First-principles data

rutile TiO2 with 2 Er for Ti and 1 O vacancy in 12 formula units, lowest arrangement found, stress-free, space group Pm, the ideal rutile cell's axes a ≤ b / PBEsol on r²SCAN+rVV10 geometries (remark: not checked against measurements; the rutile cell can't hold a distortion that may lower it; its symmetry isn't settled) / mean Born effective charge of Er along a: 4.16 e / mean Born effective charge of Er along b: 4.16 e / mean Born effective charge of Er along c: 4.98 e / mean Born effective charge of Ti along a: 5.41 e / mean Born effective charge of Ti along b: 5.41 e / mean Born effective charge of Ti along c: 6.22 e
anatase polymorph of TiO₂ with 1 O-site vacancy and substitution of 2 Ti by Er per 16 formula units, most stable configuration found, fully relaxed cell, P1 symmetry, ideal anatase axes with a ≤ b / PBEsol on r²SCAN+rVV10 geometries (remark: not checked against measurements; the anatase cell is probably only metastable) / mean Born effective charge of Er along a: 3.87 e / mean Born effective charge of Er along b: 4.28 e / mean Born effective charge of Er along c: 4.35 e / mean Born effective charge of Ti along a: 5.89 e / mean Born effective charge of Ti along b: 6.25 e / mean Born effective charge of Ti along c: 5.37 e